Simulation summary

According to HSE06-D3(BJ)//r2SCAN+rVV10, the etch step (*O)HfF3 + HF(g) → *OH + HfF4(g) (HF breaking the last Hf-O back bond; once the site has reacted with 2 HF; Hf in place of the reacting Si atom; the site also has a dative bond to *OH) on hydroxylated (101) face of α-cristobalite (SiO2) bearing 4.9 Q³ silanols per nm² (1.63 nm² cell) (remark: not checked against measurements; the reference surface relaxed to a lower form) has a reactant adsorption energy (negative if bound) of -0.70 eV, a ΣE(isolated products) − ΣE(isolated reactants) of 0.97 eV, an overall reaction energy at the best site identified (reactants and products both separated) of 0.86 eV, a ΔE (separated reactants → adsorbed products) of -0.58 eV and a desorption energy E_des of the volatile product of 1.55 eV.
At the LAK on r2SCAN geometries level, an O atom (bonded to 1 In, 1 Ga and 2 Zn at 1.87 to 2.36 Å) in amorphous InGaZnO_x (In/Ga/Zn molar ratio 1/2/1) (defect-free, quenched sample 2) (remark: such values missed their lab check; a learned potential made the glass) shows a ¹⁷O quadrupole coupling constant (C_Q) of -2.36 MHz.
At the HSE06 on r2SCAN geometries level, a Ga atom (bonded to 4 O; 3.60 Å from the defect) at interstitial H (charge +1; as a hydroxyl; nearest metals Ga at 2.4 Å, In at 2.4 Å, Zn at 2.5 Å, Ga at 2.6 Å and Ga at 2.9 Å) in amorphous InGaZnO_x (In/Ga/Zn molar ratio 2/3/1) (remark: such values missed their lab check; a learned potential made the glass) shows a ⁷¹Ga quadrupolar coupling constant C_Q of -10.4 MHz.
At the harmonic transition-state theory on r2SCAN+rVV10//rev-vdW-DF2 level, the bond-breaking step that turns adsorbed AlFI2 into adsorbed AlI2 plus fluorine adatom on Al/Ir-terminated IrAl(110) (remark: the same calculation in rev-vdW-DF2 missed its lab check on barriers; further bonds break past the saddle) shows a log10 of the forward rate constant in s⁻¹ at 200 °C of -5.0, a log10 of the forward rate constant in s⁻¹ at 300 °C of -1.9, a log10 of the forward rate constant in s⁻¹ at 400 °C of 0.2, a log10 of the reverse rate coefficient in s⁻¹ per surface site at 300 °C, for unit coverages of the reacting species of 11.4 and a log10 of the reaction probability per incident gas molecule at 300 °C of 0.0.
According to DFT (PBEsol), Rh cluster with 3 atoms on Cu(100) (unreacted with the surface) (remark: the same calculation in r2SCAN+rVV10 missed its lab check) has an energy of the heaped or upright form less the flat-lying form of 1.92 eV.
According to scalar-relativistic r2SCAN, an isolated system of one neutral aluminum atom and one neutral cadmium atom (lowest electronic state found, spin-unrestricted) has a ⟨S²⟩ value at R = 0.2 Å of 0.75, a ⟨S²⟩ value at R = 0.25 Å of 0.75, a ⟨S²⟩ value at R = 0.3 Å of 0.75, a ⟨S²⟩ value at R = 0.35 Å of 0.76, a ⟨S²⟩ value at R = 0.4 Å of 0.76 and a ⟨S²⟩ value at R = 0.45 Å of 0.76.
According to transition-state theory on optB88-vdW//r2SCAN+rVV10, (diethylamino)trimethylsilane adsorbed on bare Mo(110) (1.12 nm² cell, gas at 10 Pa) (remark: not checked against measurements) has a log₁₀ of the equilibrium fractional surface coverage of the undissociated molecule at 250 °C, reactions excluded of -5.0.
According to r2SCAN-D4//ωB97X-D3(BJ), the gas-phase dissociation acnac → CH3C(O)CHC(CH3)N + CH3 (parent molecule: the neutral radical of the 4-methylamino-3-penten-2-onato ligand) (remark: not checked against measurements) has a dissociation energy at 0 K of 2.78 eV.
According to r2SCAN on r2SCAN+rVV10 geometries, a C atom (in C6H14NSi; bonded to 3 H and C; one of 4 alike) of reacted SiH3(NiPr2) (split into C6H14NSi (on Rh) and 3 × H (on Rh)) on bare Rh(111) slab (coverage 1.01 per nm²) (remark: other products may be lower; the hole is probably overscreened in this small cell; a charge-transfer final state, so the main line may lie higher) has a final-state Bader charge of C, including the core-hole charge of -1.11 e and an adsorbate's uptake of Bader electrons in response to core ionisation (overstates the charge transfer) of 0.46.
According to r2SCAN on r2SCAN+rVV10 geometries, a C atom (in CH3; bonded to 3 H, and to Si of the surface; one of 2 alike) of reacted AlMe3 (split into CH3Al (on Co and Si) and 2 × CH3 (on Si)) on bare CoSi2(111) slab whose topmost trilayer is Si–Co–Si (coverage 0.91 per nm²) (remark: other products may be lower) has an initial-state Bader charge of C (no core hole) of -0.70 e, a final-state Bader charge of C, including the core-hole charge of -1.38 e and an adsorbate's uptake of Bader electrons in response to core ionisation (overstates the charge transfer) of 0.45.
According to PBE0-D3(BJ)//ωB97X-D3(BJ), the gas-phase dissociative electron attachment e⁻ + AsF2Br → AsF2⁻ + Br (remark: not checked against measurements) has an E_th (thermochemical, 0 K) of 1.82 eV.
According to DFT (r2SCAN), a Zn atom (bonded to 4 O; 3.02 Å from the defect) at interstitial H (charge -1; as a hydroxyl; nearest metals Zn at 2.5 Å, Zn at 2.6 Å, In at 2.7 Å, Ga at 3.0 Å and Zn at 3.0 Å) in amorphous InGaZnO_x (In/Ga/Zn molar ratio 1/3/6) (remark: not checked against measurements; a learned potential made the glass; it may ionize in a larger cell; metals trap two of the electrons, and in HSE06 such forms are almost never as stable as charge +1; includes a lasting rearrangement of the glass; without the cell's charged background, about 0.2 eV higher per unit of positive charge; with the core hole its sign may differ) has a Zn 1s binding energy shift without final-state effects, relative to the Zn average in the defect-free film of -0.32 eV and a defect-induced initial-state shift in the Zn 1s binding energy of the same atom of -0.11 eV.
According to DFT (PBEsol), an adsorbed Bi 4-mer on O-modified Ru(0001) (2×2 adlayer, θ = 1/4, hcp threefold sites) (lowest form found, unreacted with the surface) (remark: the same calculation in r2SCAN+rVV10 missed its lab check; a larger cell may hold a lower, longer shape) has a cluster binding energy per atom vs. separated adatoms on the surface (positive = bound) of -0.20 eV, a detachment energy of one atom to an isolated adatom of -0.73 eV, an E_b = (E_slab + n E_atom − E_cluster/slab)/n of 3.86 eV and a fragmentation energy, N → 2 + 2 atoms, both fragments adsorbed of -0.41 eV.
According to DFT (r2SCAN), layered hexagonal (held flat) ZnO with Li on 8.33% of the cation sites and In on 8.33% of the cation sites (stress-free, one quasi-random Zn40Li4In4O48 cell) (remark: not checked against measurements) has an E − E_wz of 72.7 meV per formula unit.
At the r2SCAN+rVV10//rev-vdW-DF2 level, Al(CH3)2 adsorbed on the Al-terminated Al3Ta(110) surface (remark: the same calculation in rev-vdW-DF2 missed its lab check) shows a formation energy w.r.t. Al(s) + CH4(g) + H2(g) of 0.72 eV.
At the harmonic transition-state theory on r2SCAN+rVV10//rev-vdW-DF2 level, PtF5* ⟶ PtF4* + F* at the Si-terminated (011) facet of PtSi (lattice constants b < a < c) (remark: the same calculation in rev-vdW-DF2 missed its lab check on barriers; the path may rise further; only an estimate, as no saddle converged; further bonds break past the saddle) shows a log10 of the forward rate constant in s⁻¹ at 200 °C of 11.9, a log10 of the forward rate constant in s⁻¹ at 300 °C of 12.0, a log10 of the forward rate constant in s⁻¹ at 400 °C of 12.1 and a log10 of the reverse rate coefficient in s⁻¹ per surface site at 300 °C, for unit coverages of the reacting species of -15.6.